{"formula": "Ta4CuNi2", "sg": "Cmmm", "xc": "r2SCAN", "lattice constant a [Å]": 4.891, "lattice constant b [Å]": 8.438, "lattice constant c [Å]": 5.000, "density [g/cm³]": 14.56, "mean distance to the nearest neighbour [Å]": 2.552}
{"formula": "HfAsP", "sg": "P4/nmm", "xc": "OFR2", "remark": "doubtful: it includes the strain energy of another functional's geometry", "formation energy [eV/atom]": -0.90}
{"formula": "Mg4Ca2Eu3Ba3", "sg": "I4/mmm", "xc": "PBEsol", "remark": "not the ground state", "volume [Å³/atom]": 38.4}
{"formula": "eta-Sn4Au", "sg": "Ccce", "case": "[100] axis strained by +3%, remaining dimensions unchanged", "xc": "PBEsol", "remark": "without LO-TO splitting", "highest zone-center phonon frequency [cm-1]": 130}
{"formula": "Zn3TeS2", "sg": "I212121", "xc": "HSE06", "formation energy [eV/atom]": -0.62}
{"formula": "VZrBr6", "sg": "P-31m", "case": "at 4.5 GPa", "xc": "HSE06+D3(BJ)", "calculated band gap [eV]": 2.12}
{"formula": "LiCuSi4P6", "sg": "Cm", "xc": "PET-MAD-S 1.6 (machine-learned potential)", "bulk modulus [GPa]": 78}
{"formula": "ZnPt3CaSr", "sg": "R3m", "case": "+0.75% strain applied along the [1-100] axis", "xc": "HSE06", "density of states within about 0.2 eV of the Fermi level [states/eV per atom]": 0.243, "energy relative to the unstrained cell [meV/atom]": 0.559, "uniaxial stress, positive in tension [GPa]": 1.177}
{"formula": "GaAlS2", "sg": "Cm", "xc": "HSE06+D3(BJ)", "bulk modulus [GPa]": 35}
{"formula": "LiTiHf", "sg": "P4/nmm", "xc": "MS-PBEl", "formation energy [eV/atom]": 0.19}
{"formula": "Sc4Ir2Cu", "sg": "R-3m", "xc": "LDA", "density of states within about 0.2 eV of the Fermi level [states/eV per atom]": 0.660}
{"formula": "Pb5MgSSe5", "sg": "P2/m", "case": "+1.5% biaxial strain parallel to (001)", "xc": "HSE06", "lowest optical phonon at the zone centre (negative if imaginary) [cm⁻¹]": 13.19}